compound & space group & theory & inverse screening length [Å⁻¹] \\
\hline
KNa2BP2 & P42/mnm & a fit to the RPA's screening (on r2SCAN's bands) & 1.09 \\
NaAgI2 & Pmn21 & a fit to the RPA's screening (on r2SCAN's bands) & 1.10 \\
NaIn2GaF6 & Fm-3m & a fit to the RPA's screening (on r2SCAN's bands) & 1.29 \\
potassium dicyanamide & P2/c & a fit to the RPA's screening (on r2SCAN's bands) & 1.36 \\